Simulation summary

Within r2SCAN meta-GGA, FeAl in Pm-3m (in shear on (110) along [001], other stresses relaxed) (remark: a lower, probably false magnetic state was set aside; run without spin, though a magnetic state lies lower at the highest stress; past the first instability in r2SCAN) is found to have an interatomic distance of the most elongated Fe-Al neighbor pair at 17.5% applied shear strain of 2.724 Å, an interatomic distance of the most elongated Fe-Al neighbor pair at 21% applied shear strain of 2.786 Å, an interatomic distance of the most elongated Fe-Al neighbor pair at 24.5% applied shear strain of 2.850 Å, an interatomic distance of the most elongated Fe-Al neighbor pair at 28% applied shear strain of 2.915 Å, an interatomic distance of the most elongated Fe-Al neighbor pair at 31.5% applied shear strain of 2.978 Å and an interatomic distance of the most elongated Fe-Al neighbor pair at 35% applied shear strain of 3.040 Å.